{"compound": "oxygen vacancy complexed with NH in the vicinity of the SiO₂/InGaZnO₄ interface (both amorphous, model 2)", "system": "1.3 Å deep in a-InGaZnO₄, measured from interface 2", "method": "r2SCAN", "remark": "one site in one model; the glass itself may hold the carrier; the passivant doesn't stay bonded at the defect; includes a wider rearrangement of the stack; an unsure charge correction; the same calculation in HSE06 missed its lab check", "Fermi level above the amorphous InGaZnO₄ VBM at which charge states +4 and +3 have equal formation energy [eV]": 0.47}
{"compound": "H₂O₂/H:4H-SiC(0001), with each top-layer Si bonded to a single H", "system": "coverage 1.02 per nm², reacted: split into OH (with H from the surface, on Si) and OH2 (unbound), 1 O-O and 1 O-H bonds opened and 1 O-H bond formed", "method": "HSE06-D3//r2SCAN+rVV10", "remark": "not checked against measurements; other products may be lower", "adsorption energy of the reacted state relative to the gas-phase molecule (negative if exothermic) [eV]": -4.93}
{"compound": "amorphous HfO₂ with 6.7×10¹⁴ OH/cm²", "system": "full inhibitor layer of acetylacetone (enol) (bound by Hacac + OH* → C5H7O2* + H2O), 1.19 nm² surface unit cell, packing density 3.3 molecules/nm²", "method": "r2SCAN+rVV10", "remark": "one patch of a glass that a learned potential made", "widest opening diameter with the most weakly bound molecule removed [Å]": 2.2, "θ_vdW": 0.90, "widest opening diameter [Å]": 1.8, "average height of each molecule's highest atom above the surface [Å]": 3.2}
{"compound": "Pca2₁ Hf₀.₅Zr₀.₅O₂ with 6.25% La on cation sites, compensated by vacancies on 1.56% of O sites", "system": "ε_biax = -2%, (001) film, one Hf₁₅Zr₁₅La₂O₆₃ SQS, monodomain, axes: 1 long, 3 along P (P = 0 in fluorite)", "method": "LDA", "remark": "not checked against measurements", "elastic stiffness C44 [GPa]": 87, "elastic stiffness C55 [GPa]": 90, "elastic stiffness C66 [GPa]": 131}
{"compound": "rhodium", "space_group": "Fm3̄m", "system": "Re on a lattice site (ReRh)", "method": "r2SCAN", "defect relaxation volume (216-site supercell) [Å^3]": 0.7, "distance from the point-defect atom to the closest rhodium atom [Å]": 2.66, "QTAIM charge of the Re defect atom [e]": 0.66}
{"compound": "bare α-Al2O3(0001)", "system": "ordered monolayer of the phosphonic acid C8H19O3P (R-PO(OH)2 → RPO3H* + H*, R = octyl, H* on a surface anion), 5.11 molecules per nm², 1 per cell", "method": "rev-vdW-DF2", "remark": "not checked against measurements; protons moved, so the layer isn't quite the equation's product; includes a rearrangement of the surface", "SAM formation energy per molecule vs the unfunctionalized surface and gas-phase precursor (negative if exothermic) [eV]": -3.95, "reaction energy per unit area relative to the uncoated surface and gas-phase molecules (negative = favorable) [eV/nm²]": -20.2}
{"compound": "indium gallium zinc oxide", "space_group": "R3m", "system": "La-on-Ga substitution (LaGa)", "method": "DD-RSH-CAM", "r_min(La–O), charge state q = +1 [Å]": 2.22, "off-center distance of the La dopant, charge state +1 [Å]": 0.11, "r_min(La–O), charge state q = 0 [Å]": 2.21, "off-center distance of the La dopant, charge state 0 [Å]": 0.06}
{"compound": "AlH₂Cl adsorbed on the Al-terminated Al₃Ti(110) surface", "method": "optB88-vdW//rev-vdW-DF2", "remark": "the same calculation in rev-vdW-DF2 missed its lab check", "adsorption energy, with more negative values meaning stronger binding [eV]": -1.84, "formation energy w.r.t. Al(s) + HCl(g) + H₂(g) [eV]": -2.23}
{"compound": "Ta", "space_group": "Im-3m", "system": "under a constant hydrostatic pressure of 8 GPa, in tension along [111], other stresses relaxed, stress and strain counted from the hydrostatic state", "method": "r2SCAN", "remark": "past the first instability in r2SCAN", "transverse strain ε_[11̄0] under an applied tensile strain of 22.5% [%]": -6.3, "transverse strain ε_[11̄0] under an applied tensile strain of 25% [%]": -6.8, "transverse strain ε_[11̄0] under an applied tensile strain of 27.5% [%]": -7.2, "transverse strain ε_[11̄0] under an applied tensile strain of 30% [%]": -7.6, "transverse strain ε_[11̄0] under an applied tensile strain of 32.5% [%]": -8.1, "transverse strain ε_[11̄0] under an applied tensile strain of 35% [%]": -8.5}
{"compound": "clean (110) surface of tungsten", "system": "reaction [C5H7O2]* + Mo(PhEt)2 → [C5H7O2]Mo(PhEt)* + PhEt (Mo(PhEt)2 = bis(ethylbenzene)molybdenum) at a full inhibitor layer of acetylacetone (enol) (bound by Hacac → C5H7O2* + ½ H2; 2.7 per nm²), 1.48 nm² periodic slab, gas held at 10 Pa", "method": "transition-state theory on r2SCAN+rVV10", "remark": "not checked against measurements; from a constrained structure, not a true saddle; the constraint may raise the top; with estimated vibrations", "log10 of the attempt frequency for reaction from the adsorbed state in s⁻¹ at 250 °C": 11.6, "log10[k(250 °C)/s⁻¹] for the adsorbed precursor state reacting": -20.9}
{"compound": "tungsten pentachloride", "space_group": "C2/m", "method": "optB88-vdW//rev-vdW-DF2", "remark": "not checked against measurements; open d shells are described poorly without a U", "enthalpy of formation at 298 K from solid W and Cl₂ gas at 1 bar (harmonic approximation) [eV atom⁻¹]": -1.075}
{"compound": "monoclinic (P21/c) HfO2 with Mn on 3.12% of the cation sites and compensating vacancies on 1.56% of the O sites", "system": "stress-free, one quasi-random Hf31MnO63 cell", "method": "HSE06", "remark": "not checked against measurements", "calculated E_gap (counting any defect levels) [eV]": 4.1}
{"compound": "In-Ga-Zn oxide (amorphous, 5:1:6 metal atomic ratio)", "system": "O atom (bonded to 3 In and 1 Zn; 1.92 Å from the defect) at interstitial H (charge -1; as a hydroxyl; nearest metals Zn at 2.3 Å, Zn at 2.4 Å, In at 2.7 Å, In at 2.7 Å and In at 3.1 Å)", "method": "HSE06 on r2SCAN geometries", "remark": "such values missed their lab check; a learned potential made the glass; metals trap two of the electrons, and in HSE06 such forms are almost never as stable as charge +1; includes a lasting rearrangement of the glass; the sign means little, as η is near 1", "¹⁷O C_Q [MHz]": 2.54}
{"compound": "TaN", "space_group": "P-6m2", "system": "WC-type structure, under a constant hydrostatic tension of 2 GPa, in tension along [2-1-10], other stresses relaxed, stress and strain counted from the hydrostatic state", "method": "r2SCAN", "lateral strain normal to both the tensile axis and [0001] at 30% elongation [%]": -10.7}
{"compound": "VCl₄ on clean Cu(111)", "system": "not dissociated, surface concentration 1.14E14 cm-2", "method": "rev-vdW-DF2", "shortest adsorbate–surface V–Cu distance [Å]": 2.36}
{"compound": "S substituting for Co at the coincidence interface of Si-terminated CoSi2(111) with N-terminated WC-type TaN(0001)", "system": "solute on the most compressed Co site, one per 0.86 nm², 7:12 cell match, 10.9° rotation, TaN strain -2.2% and -2.2%", "method": "r2SCAN", "remark": "not checked against measurements; an idealized interface, with no sites tried inside the TaN; a lower structure may exist; the clean interface may be only metastable", "segregation energy relative to a substitutional site in bulk CoSi₂ (negative = favorable segregation) [eV]": -0.30}